First-principles data

trigonal AgScSe2 (P-3m1) ((10-10) in-plane biaxial strain of +0.75%) was studied in PBEsol, where its calculated smallest direct gap equals 0.951 eV.

monoclinic Ga2STe2 (C2/m) was studied in r²SCAN+D3(BJ), where its mean atomic volume equals 30.2 A^3/atom.

monoclinic Ni6Pt2Co (C2/m) was studied in PBEsol, where its avg. NN distance at the Pt site (12 neighbors) equals 2.560 Å.

orthorhombic VNiRbO4 (Pnma) was studied in r2SCAN, where its total magnetic moment per atom equals 0.00 μB/atom.